First-principles data

* cubic gallium phosphide (110) covered by rhombohedral KLaO2(10-14): r2SCAN+rVV10 with HSE06 band edges hole barrier from KLaO2 into GaP -0.938 eV, electron barrier from GaP into KLaO2 1.98 eV
* film of cubic iron(100) on cubic sodium chloride (100): r2SCAN+rVV10 with HSE06 band edges (remark: this method failed a lab check: a barrier's change between two metals on one substrate) n-type Schottky barrier 2.24 eV, p-type Schottky barrier 4.45 eV
* I4/mmm Sr2TiO4(001) on Fm-3m LiF(100): r2SCAN+rVV10 separation work 0.656 J/m^2, shortest interatomic distance across the interface 1.93 Å, dipole-induced potential shift at the interface -0.757 eV
* monolayer WSSe (Se side down) on NbS2: r2SCAN+rVV10 unrelaxed work of separation W_sep 0.347 J/m^2, out-of-plane spacing between the 2D layer and the electrode 3.30 Å, WF of the contact 6.29 eV, vacuum level change (sheet-covered minus bare surface) -0.316 eV
* Cd3Te2Se (No. 9): r2SCAN+rVV10 magnetic moment 0.00 μ_B/atom
* amorphous BeZrO3 on 4H-SiC: r2SCAN with hybrid band edges (remark: a learned potential made the glass; this method failed a lab check: barrier for electrons) conduction band offset (CBO, BeZrO3 minus 4H-SiC) 0.742 eV
* amorphous AlTmO3/gallium nitride gate stack: DFT (r2SCAN) (remark: a learned potential made the glass) insulator density 6.24 g/cm^3, ε_inf (insulator) 3.18
* C2/m HgCdO2(11-1) on P-1 Ca2V2O7(100), fit 2: r2SCAN+rVV10 with HSE06 band edges hole barrier from HgCdO2 into Ca2V2O7 2.30 eV, electron barrier from Ca2V2O7 into HgCdO2 -0.362 eV
* cubic SiGe(110) covered by cubic silver chloride (110): r2SCAN+rVV10 with HSE06 band edges hole barrier from AgCl into SiGe -2.24 eV, electron barrier from SiGe into AgCl -0.889 eV
* monoclinic hafnium tritelluride (001) grown on tetragonal lead tetrafluoride (001): r2SCAN+rVV10 shortest interatomic distance across the interface 2.89 Å, dipole-induced potential shift at the interface -3.54 eV
* orthorhombic K2PtS2(011) covered by rock-salt potassium fluoride (100): r2SCAN+rVV10 with HSE06 band edges hole barrier from KF into K2PtS2 -4.43 eV, electron barrier from K2PtS2 into KF 1.57 eV
* indium monotelluride-II: r2SCAN+rVV10 mass per unit volume 6.79 g/cm^3, decomposition energy ΔE_d (compound minus competing phases) 48 meV per atom, E_coh per atom 2.97 eV atom⁻¹, density of states at the Fermi level 0.45 per eV per atom [experiment: InTe (tetragonal, I4/mcm): density = 6.29 g/cm³]